Simulation summary

GaHf2O4 (space group Imm2) by DFT-r2SCAN => ρ_calc 9.61 g cm⁻³, energy relative to competing phases 89 meV per atom, atomization energy per atom 7.02 eV per atom, D(E_F) 0.05 per eV per atom
NaRaP (space group P63/mmc) by DFT-r2SCAN => net magnetization 0.00 μ_B/atom
Ti2NbSb (space group P42/mmc) by DFT-r2SCAN => maximum on-site magnetic moment 0.59 Bohr magnetons, magnetic polarization J 0.28 T, absolute spin polarisation at the Fermi level 29 %, E(lowest non-FM order) − E(FM) 10 meV per magnetic atom
MgSb2S4 (space group C2/m) by r2SCAN+rVV10 => ρ_calc 3.91 g cm⁻³, energy relative to competing phases 0 meV per atom, atomization energy per atom 3.53 eV per atom
Ba2(VO)3(PF6)F12 (space group R32), NSP calculation by DFT-HSE06 => formation energy per atom -3.08 eV per atom
YMg3N3 (space group R-3m) by DFT-r2SCAN => volume 13.1 Å^3/atom
BaFe6As4O20 (space group Pm) by r2SCAN+U => ρ_calc 3.81 g cm⁻³, energy relative to competing phases 114 meV per atom
FrDy2AlO5 (space group P2) by DFT-r2SCAN => formation energy per atom -3.29 eV per atom
Cu15O12(AsO4)2 (space group C2/m) by DFT-r2SCAN (remark: the magnetic order is undecided) => maximum on-site magnetic moment 0.65 Bohr magnetons, magnetic polarization J 0.03 T, E(lowest non-FM order) − E(FM) -39 meV per magnetic atom
PbZn(OH)6 (space group R-3) by r2SCAN+rVV10 => ρ_calc 5.12 g cm⁻³, atomization energy per atom 3.72 eV per atom
Nb2Fe3Cu (space group P63/mmc) by DFT-r2SCAN => formation energy per atom -0.01 eV per atom
TlSbS2 (space group R-3m) by r2SCAN+rVV10 => formation energy per atom -0.37 eV per atom
CuAuCdO (space group Pmma) by DFT-r2SCAN => volume 16.0 Å^3/atom
LaPtPO (space group C2/c) by r2SCAN+rVV10 => formation energy per atom -2.14 eV per atom
LiCu3O4 (space group C2/m) by r2SCAN+U => formation energy per atom -0.98 eV per atom
TaSe (space group P21/m) by r2SCAN+rVV10 => formation energy per atom -0.73 eV per atom
Ga2Sb2S (space group R-3m), (10-17) surface by r2SCAN+rVV10 => surface formation energy 0.14 J m⁻²
CuNbO2(CO3) (space group Pccn) by DFT-r2SCAN => ρ_calc 4.41 g cm⁻³, energy relative to competing phases 46 meV per atom, atomization energy per atom 5.85 eV per atom
Fe3GaGe2 (space group P6/mmm) by DFT-r2SCAN => compression modulus 128 GPa
NaCl-type CoH(100) by DFT-r2SCAN => valence band maximum below the vacuum level 3.75 eV
Hg2PoTe (space group Cmmm) by r2SCAN+rVV10 => volume 38.4 Å^3/atom
Sb2B3N3Te2S (space group P321) by r2SCAN+rVV10 => volume 19.9 Å^3/atom
Ca3LaMnBi5 (space group P4mm) by DFT-r2SCAN => net magnetization 0.06 μ_B/atom
C3O2 (space group I-4m2), NSP calculation by r2SCAN+rVV10 => formation energy per atom -0.27 eV per atom